the gas-phase dissociation Hf(NMe2)3(OiPr) → Hf(NMe2)2(OiPr) + NMe2 by B2GP-PLYP-D3(BJ)//ωB97X-D3(BJ) (remark: not checked against measurements) => D_0 4.16 eV
amorphous Ga-Zn-O with Ga:Zn = 1:2, O atom (bonded to 1 Ga and 3 Zn; 2.61 Å from the defect) at an O vacancy holding one H (charge -1; as H on metal; the missing O was bonded to 2 Ga and 1 Zn; nearest metals Zn at 1.6 Å, Ga at 1.8 Å, Zn at 3.0 Å, Ga at 3.2 Å and Zn at 3.3 Å) by HSE06 on r2SCAN geometries (remark: such values missed their lab check; a learned potential made the glass; metals trap two of the electrons, and in HSE06 such forms are almost never as stable as charge +1) => ¹⁷O NMR quadrupolar coupling parameter C_Q 1.43 MHz